{"compound": "Sc₆Zr₂Ag", "space_group": "P6̄2m, no. 189", "method": "PET-OMat-S (machine-learned potential)", "polycrystalline shear modulus in the Voigt-Reuss-Hill approximation [GPa]": 26.59, "polycrystalline Young's modulus (Hill) [GPa]": 70.02, "elastic stiffness coefficient c11 [GPa]": 95.53, "elastic stiffness coefficient c12 [GPa]": 56.37, "elastic stiffness coefficient c13 [GPa]": 38.73, "elastic stiffness coefficient c33 [GPa]": 114.3}
{"compound": "Sn₂Si₂CGe₃", "space_group": "Cmm2, no. 35", "method": "PET-OMat-S (machine-learned potential)", "polycrystalline shear modulus in the Voigt-Reuss-Hill approximation [GPa]": 44.00, "polycrystalline Young's modulus (Hill) [GPa]": 109.0, "Poisson's ratio (Voigt–Reuss–Hill average)": 0.239, "Vickers hardness predicted by an empirical model [GPa]": 6.644}